DFT results

Sn at the Σ5 (210)[001] symmetric tilt grain boundary in fcc Ir, substituting for Ir, 3.03 solute atoms per nm²
functional: r2SCAN + Landauer transport
remark: this method missed its lab check on pure metals' clean boundaries; may not be converged
specific resistance added to the clean boundary's: 0.181 fΩ m²
specific resistance: 0.637 fΩ m²
mean electron reflection probability: 56.6 %
Landauer conductance per area: 0.8890 ×10¹⁵ S/m²

Al-doped (10-13)[1-210] symmetric tilt grain boundary in hcp Ru, replacing Ru, 1.5 solute atoms per nm²
functional: PBEsol + Landauer transport
remark: the same calculation in r2SCAN missed its lab check on pure metals' clean boundaries; may not be converged
specific resistance added to the clean boundary's: 0.087 fΩ m²
specific resistance: 0.408 fΩ m²
mean electron reflection probability: 41.7 %
Landauer conductance per area: 1.022 ×10¹⁵ S/m²

O solute at the Σ13(510)[001] symmetric tilt grain boundary of fcc Cu, interstitial site, solute coverage 1.02 atoms/nm²
functional: LAK + Landauer transport
remark: the same calculation in r2SCAN missed its lab check on pure metals' clean boundaries; may not be converged
specific resistance added to the clean boundary's: 0.118 fΩ m²
specific resistance: 0.233 fΩ m²
mean electron reflection probability: 20.8 %
Landauer conductance per area: 0.8912 ×10¹⁵ S/m²

Ru on the Al site at the Σ3 (112)[1-10] symmetric tilt grain boundary of CsCl-type NiAl, solute concentration per unit boundary area: 2.49 nm⁻²
functional: LAK + Landauer transport
remark: the same calculation in r2SCAN missed its lab check on pure metals' clean boundaries; a lower, rearranged form isn't counted; the solute changed the boundary's structure; may not be converged
specific resistance added to the clean boundary's: 0.235 fΩ m²
specific resistance: 0.541 fΩ m²
mean electron reflection probability: 36.1 %
Landauer conductance per area: 0.6674 ×10¹⁵ S/m²

H at the Σ9 (221)[1-10] symmetric tilt grain boundary in bcc Mo, interstitial, 3.36 solute atoms per nm²
functional: r2SCAN + Landauer transport
remark: this method missed its lab check on pure metals' clean boundaries; may not be converged
specific resistance added to the clean boundary's: 0.036 fΩ m²
specific resistance: 0.930 fΩ m²
mean electron reflection probability: 52.7 %
Landauer conductance per area: 0.5667 ×10¹⁵ S/m²

θ-CuAl2 symmetric tilt grain boundary (101)[010] with substitutional Zn on Cu sites, solute concentration per unit boundary area: 1.08 nm⁻²
functional: r2SCAN + Landauer transport
remark: this method missed its lab check on pure metals' clean boundaries; a lower structure of the clean boundary exists; the solute hardly binds there; the solute's site lies off the boundary plane; may not be converged
specific resistance added to the clean boundary's: 0.019 fΩ m²
specific resistance: 0.688 fΩ m²
mean electron reflection probability: 40.2 %
Landauer conductance per area: 0.5841 ×10¹⁵ S/m²

Al replacing Si at the (113) twin boundary of C54-type TiSi2, solute density 1.4 per nm², axis labels chosen so that a < b < c
functional: PBEsol + Landauer transport
remark: the same calculation in r2SCAN missed its lab check on pure metals' clean boundaries; may not be converged
specific resistance added to the clean boundary's: 0.050 fΩ m²
specific resistance: 1.71 fΩ m²
mean electron reflection probability: 50.6 %
Landauer conductance per area: 0.2963 ×10¹⁵ S/m²

interstitial O at the asymmetric 61.9° grain boundary (1 -5 5)/(-7 -1 1) (Σ17) in fluorite CoSi2, site ranked 1 of 77 from the most stable by a learned potential, 0.99 solute atoms per nm²
functional: LAK + Landauer transport
remark: the same calculation in r2SCAN missed its lab check on pure metals' clean boundaries; may depend on the cell's size; may not be converged
specific resistance added to the clean boundary's: 0.1 fΩ m²
specific resistance: 3.19 fΩ m²
mean electron reflection probability (incident from the (1 -5 5) grain): 71.8 %
mean electron reflection probability (incident from the (-7 -1 1) grain): 71.4 %
Landauer conductance per area: 0.2242 ×10¹⁵ S/m²

O solute at the 52.2° asymmetric (3 -4 0)/(2 -11 10) boundary, Σ75, in FCC Rh, lowest arrangement found, 5.54 solute atoms per nm²
functional: r2SCAN + Landauer transport
remark: this method missed its lab check on pure metals' clean boundaries; the solute changed the boundary's structure
specific resistance added to the clean boundary's: 0.124 fΩ m²
specific resistance: 0.538 fΩ m²
mean electron reflection probability (incident from the (3 -4 0) grain): 55.8 %
mean electron reflection probability (incident from the (2 -11 10) grain): 55.4 %
Landauer conductance per area: 1.033 ×10¹⁵ S/m²

interstitial O at the Σ7 (321)[-111] symmetric tilt grain boundary in CsCl-type RuAl, solute concentration per unit boundary area: 1.0 nm⁻²
functional: LAK + Landauer transport
remark: the same calculation in r2SCAN missed its lab check on pure metals' clean boundaries; may not be converged
specific resistance added to the clean boundary's: 0.020 fΩ m²
specific resistance: 1.20 fΩ m²
mean electron reflection probability: 62.0 %
Landauer conductance per area: 0.5185 ×10¹⁵ S/m²

C interstitial at the asymmetric Σ27 (1 -4 1)/(-11 -4 5) grain boundary in bcc W (θ = 35.4°), number 11 of 77 candidate sites, most stable first, ranked by a machine-learned force field, solute areal density 0.78 nm⁻²
functional: LAK + Landauer transport
remark: the same calculation in r2SCAN missed its lab check on pure metals' clean boundaries
specific resistance added to the clean boundary's: 0.113 fΩ m²
specific resistance: 1.77 fΩ m²
mean electron reflection probability (incident from the (1 -4 1) grain): 57.8 %
mean electron reflection probability (incident from the (-11 -4 5) grain): 56.2 %
Landauer conductance per area: 0.3222 ×10¹⁵ S/m²

interstitial H at the (110) twin boundary in MnP-type NiSi, 2.94 solute atoms per nm²
functional: PBEsol + Landauer transport
remark: the same calculation in r2SCAN missed its lab check on pure metals' clean boundaries
specific resistance added to the clean boundary's: 0.030 fΩ m²
specific resistance: 1.18 fΩ m²
mean electron reflection probability: 42.1 %
Landauer conductance per area: 0.3571 ×10¹⁵ S/m²